Simulation summary

| compound | case | theory | remark | result |
|---|---|---|---|---|
| Se at the Σ9 (221)[1-10] symmetric tilt grain boundary in fcc Cu | one solute atom per 0.77 nm² | DFT-PBEsol | only its sign in r2SCAN was checked against measurements | Rice-Wang change in the work of separation per solute atom (negative if embrittling) (solute left where the cleavage finds it) -1.71 eV |
| interstitial B atom at the (131) twin interface of TiSi2 (C54) | 1 solute atom per 0.73 nm², axes chosen with a < b < c | RPBE | not checked against measurements | Rice-Wang change in the work of separation per solute atom (negative if embrittling) (solute at its most stable site on either fracture surface) -0.40 eV |
| Ti solute at the Σ13 (510)/[001] symmetrical tilt grain boundary of bcc Mo | 0.76 nm² per solute atom | DFT-r2SCAN | only its sign was checked against measurements | Rice-Wang change in the work of separation per solute atom (negative if embrittling) (solute at its most stable site on either fracture surface) -0.11 eV; change in the work of separation per area (solute at its most stable site on either fracture surface) -0.02 J/m² |
| B interstitial at the coincidence-lattice interface between C54 TiSi2(001) and Ti-terminated TiN(111) | one solute in every 1.38 nm², 7:19 surface cells coincident, 4.2° twist, TiN lattice strained by -3.1% and -3.6%, axes ordered from a (shortest) to c (longest) | RPBE | the same calculation in r2SCAN missed its lab check; an idealized interface, with no sites tried inside the TiN; the host has moments that may be an artifact; the interface was relaxed in a higher electronic state; the conductor would break within itself first | Rice-Wang change in the work of separation per solute atom (negative if embrittling) (solute on the TiN fracture surface) 1.13 eV |